With DFT (PBEsol), we obtain for the (001) surface plane of spodumene (AlLiSi$_2$O$_6$) (9.8 Å thick) a calculated E$_{gap}$ of 3.2 eV.
With vdW-DF2, we obtain for the (001) surface plane of Ga$_2$CdGeO$_6$ (C2/c, #15) (10.5 Å thick) a calculated E$_{gap}$ of 1.5 eV.
With TASK, we obtain for the (100) surface plane of Zn$_2$AuBaSi (I4mm, #107) (8.8 Å thick) a calculated E$_{gap}$ of 0.0 eV.
With DFT (PBEsol), we obtain for ZnBeGe$_2$N$_4$ (Ama2, #40) a calculated E$_{gap}$ of 1.7 eV.
Calculations on the (110) surface of MgTaIr2 (P4/mmm) (6.3 Å film) with vdW-DF3-opt1 yield a calculated E$_{gap}$ of 0.0 eV.
Calculations on the (100) surface of CdZn2O3 (I-4m2) (6.6 Å film) with HISS yield a calculated E$_{gap}$ of 2.9 eV.
With r2SCAN meta-GGA, we obtain for the (110) surface plane of Cu$_2$Ag$_3$ (P4mm, #99) (6.1 Å thick) a calculated E$_{gap}$ of 0.0 eV.
Calculations on the (100) surface plane of CdSr$_2$Sb$_2$ (Cmc2$_1$, #36) (4.7 Å thick) with HSE06 hybrid DFT yield a calculated E$_{gap}$ of 1.0 eV.
With HSE06 hybrid DFT, we obtain for the (110) surface plane of Rh$_4$Sc (I4/m, #87) (4.3 Å thick) a calculated E$_{gap}$ of 0.0 eV.
Calculations on the (110) surface plane of AuRhMg$_2$ (Fm$\bar{3}$m, #225) (6.7 Å thick) with HSE06 hybrid DFT yield a calculated E$_{gap}$ of 0.0 eV.
With HSE06 hybrid DFT, we obtain for the (100) surface plane of SnSrLi$_2$Se$_4$ (I$\bar{4}$2m, #121) (3.5 Å thick) a calculated E$_{gap}$ of 2.8 eV.
Calculations on the (11$\bar{2}$0) surface plane of PtMg$_2$Sr (R3m, #160) (13.8 Å thick) with HSE06 hybrid DFT yield a calculated E$_{gap}$ of 0.0 eV.
With HSE06 hybrid DFT, we obtain for Zn$_4$Au$_4$ScYSr$_2$ (C2/m, #12) a calculated E$_{gap}$ of 0.0 eV.
Calculations on the (001) surface plane of Sc$_2$NO (C2/c, #15) (8.9 Å thick) with HISS yield a calculated E$_{gap}$ of 0.0 eV.
With HSE06 hybrid DFT, we obtain for the (11$\bar{2}$0) surface plane of O3-sodium titanium disulfide (R$\bar{3}$m, #166) (13.9 Å thick) a calculated E$_{gap}$ of 0.0 eV.
With DFT (PBEsol), we obtain for a (100)-cut slab of Ga$_3$ZnLa (thickness ≈ 9 Å, In substituted for the outermost Ga) a calculated E$_{gap}$ of 0.0 eV.
Calculations on the (100) surface plane of NiSrSi$_3$ (I4mm, #107) (10.4 Å thick) with HSE06 hybrid DFT yield a calculated E$_{gap}$ of 0.0 eV.
With MS-PBEl, we obtain for IrO3 (R-3c) a calculated E$_{gap}$ of 0.0 eV.
In the lab, bulk Al2Sc (C15 (Cu2Mg type), Fd-3m) shows a band gap of 0 eV (a metal, no gap). Calculations on the (10$\bar{1}$0) surface plane of Al$_2$Sc (P6$_3$/mmc, #194) (9.2 Å thick) with optB88-vdW yield a calculated E$_{gap}$ of 0.0 eV.
Calculations on the (110) surface of IrGeP (Pmn21) (10.1 Å film) with HSE06 hybrid DFT yield a calculated E$_{gap}$ of 0.0 eV.
With HSE06 hybrid DFT, we obtain for the (11-20) surface of RbAlPH (P63mc) (5.9 Å film) a calculated E$_{gap}$ of 1.8 eV.
Calculations on the (100) surface plane of Ni$_2$Pt$_3$Co$_3$ (Immm, #71) (7.3 Å thick) with HSE06 hybrid DFT yield a calculated E$_{gap}$ of 0.0 eV.
With HISS, we obtain for the (10$\bar{1}$0) surface plane of rubidium nickel tribromide (P6$_3$/mmc, #194) (12.5 Å thick) (remark: not the ground state) a calculated E$_{gap}$ of 4.1 eV.
With r2SCAN meta-GGA, we obtain for Hf$_2$ZrSe$_5$S (Cm, #8) a calculated E$_{gap}$ of 0.8 eV.